First-principles data

formula & symmetry & system & method & remark & result \\
\hline
RuCo2NiSi8 & P4/mmm & - & revPBE & - & density of states within about 0.4 eV of the Fermi level 0.402 states/eV per atom \\
NiAg$_2$Cu$_3$(100) surface & #12 & thickness t = 4.0 Å & DFT-r2SCAN & doubtful & work function 4.42 eV \\
platinum digermanide & #58 & Ge-site Bi, 1-in-16 replacement & DFT-PBEsol & - & lattice constant a 5.739 Å; lattice constant b 6.236 Å; lattice constant c 3.023 Å; mean distance from the doped site to its 4 nearest neighbours 2.744 Å; change in volume per atom 3.351 % \\
Pd$_2$Se$_2$TeS & #4 & - & revTPSS & - & volume 23.7 Å³/atom \\
cotunnite-type calcium hydride(010) surface & - & thickness t = 8.8 Å & DFT (LDA) & - & ionization potential 4.65 eV \\
WMo$_3$S$_4$Se$_4$ & #156 & Se-site P (site 4 of 4), dopant: P, 25% & DFT-HSE06 & doubtful & net spin moment of the cell 0.138 μB; largest spin moment on one atom 0.086 μB \\
Ti$_2$NbTaAl$_8$ & #8 & - & DFT-r2SCAN & doubtful: it includes the strain energy of another functional's geometry & formation energy -0.42 eV/atom \\
GaBSb$_2$(11$\bar{2}$0) surface & #160 & thickness t = 6.0 Å & DFT-PBEsol & doubtful & density of states within about 0.2 eV of the Fermi level 0.120 states/eV per atom \\
AsBrCd$_{2}$ & P3m1 & antimony atom occupying a cadmium lattice site (4-fold site), 1 of 18 replaced & DFT-r2SCAN & doubtful: it includes the strain energy of another functional's geometry & substitution energy 0.95 eV \\
BST50 & #99 & Sr-site Na, 1-in-4 replacement & MACE-MPA-0 (machine-learned potential) & - & substitution energy 3.82 eV \\
Cd$_2$MgSeTe$_2$ & #156 & - & DFT-PBEsol & - & hole mass (harmonic mean over directions) 0.237 m_e \\
Ga2SeS & P-3m1 & sheet, 1 layer & PBE+D3(BJ) & - & calculated smallest direct gap 2.338 eV \\
MnP-type platinum monogermanide(010) surface & - & thickness t = 7.5 Å & WC & doubtful: it includes the strain energy of another functional's geometry & surface energy 1.48 J/m2 \\
fcc nickel(001) surface & - & thickness t = 19.3 Å & DFT-PBE & - & mean distance to the nearest neighbour 2.471 Å; distance between the film's outermost nuclei 17.48 Å; shortest distance between two atoms 2.442 Å \\
HfSn$_3$Te$_8$ & - & sheet & DFT-PBEsol & - & density of states within about 0.4 eV of the Fermi level 0.411 states/eV per atom \\
Ge$_2$SiC(11$\bar{2}$0) surface & #156 & thickness t = 7.2 Å & PBE+D3(BJ) & doubtful: it includes the strain energy of another functional's geometry & surface energy 0.86 J/m2 \\